Calculated properties

* V$_{3}$Nb$_{3}$Pt$_{2}$ [Pmm2]: r2SCAN+D3(BJ)-ATM energy of formation -0.40 eV/atom
* CsAuHgTe$_{2}$ [Cmme]: MACE-MPA-0 (machine-learned potential) volume 39.7 Å³/atom
* InGa$_{2}$AlN$_{2}$As$_{2}$ [Pm], pressure: 4 GPa: r2SCAN meta-GGA lattice constant a 6.311 Å, lattice constant b 3.521 Å, lattice constant c 6.322 Å, density 5.705 g/cm³, mean distance to the nearest neighbour 2.108 Å, shortest distance from As to its first shell of neighbours 2.321 Å
* SrCaPt2Al [Imm2]: HISS+SOC density of states within about 0.2 eV of the Fermi level 0.278 states/eV per atom
* MgK$_{2}$ZnF$_{6}$ [Fm$\bar{3}$m]: r2SCAN meta-GGA volume 12.9 Å³/atom
* IrRh [P-6m2]: r2SCAN meta-GGA (remark: without LO-TO splitting) top optical phonon 225 cm-1
* Mg$_{2}$Zn$_{2}$SnPbO$_{8}$ [C2/m]: DFT (PBEsol) computed band gap 1.39 eV
* Nb$_{3}$Mo$_{3}$Pt$_{2}$ [R32]: r2SCAN meta-GGA lowest optical phonon at the zone centre (negative if imaginary) 75.74 cm⁻¹
* ZrNbGe$_{2}$Sb$_{2}$ [P4mm], biaxial ε$_{∥}$ = -2%, (001) plane: rev-vdW-DF2 density of states within about 0.2 eV of the Fermi level 0.296 states/eV per atom, energy relative to the unstrained cell 11.64 meV/atom, mean in-plane stress, positive in tension -4.678 GPa
* ZnCN$_{2}$ [R$\bar{3}$m], biaxial ε$_{∥}$ = -0.8%, (11$\bar{2}$0) plane: vdW-DF-cx energy relative to the unstrained cell 1.283 meV/atom, mean in-plane stress, positive in tension -2.401 GPa
* BaSrZnAg [F-43m]: HISS volume 33.4 Å³/atom
* TiNb2Ga [P4/mmm]: DFT (PBEsol) resistivity times mean free path, ρλ (along c) 13.32 10⁻¹⁶ Ω m²
* LaCuGaAl$_{2}$ [Imm2]: mBEEF computed band gap 0.00 eV
* LaRhSiN [P4/nmm]: optB88-vdW density of states within about 0.2 eV of the Fermi level 0.368 states/eV per atom
* B2 RhAl [Pm-3m], -2% biaxial strain in the (111) plane: HSE06 hybrid DFT (remark: without LO-TO splitting) top optical phonon 317 cm-1
* PbZnSe$_{2}$ [Cm], in the unit cell of CdZnSe$_{2}$: HSE06 hybrid DFT computed band gap 1.89 eV